| formula | space group | system | theory | near-Fermi-level density of states (DOS, window half-width ≈ 0.4 eV) [states/eV per atom] |
|---|---|---|---|---|
| AuGeAs2 | I-42d | substitutional Ga impurity at the Au site (Ga_Au), 1 in 8 | r²SCAN+SOC | 0.354 |